Calculations on an O atom (neighbours Ga at 1.81 Å (which has 4 O), Zn at 1.86 Å (3 O), Zn at 2.03 Å (4 O); 3.14 Å from the defect) at an O vacancy (charge 0; the missing O was bonded to 1 In, 1 Ga and 1 Zn; nearest metals In at 1.6 Å, Ga at 1.7 Å, Zn at 2.2 Å, Zn at 3.0 Å and Ga at 3.6 Å) in am-InGaZnO4 with HSE06 on r2SCAN geometries (remark: such values missed their lab check; a learned potential made the glass) yield a nuclear quadrupole coupling constant C_Q of ¹⁷O of 4.68 MHz and an EFG asymmetry parameter η of 0.64.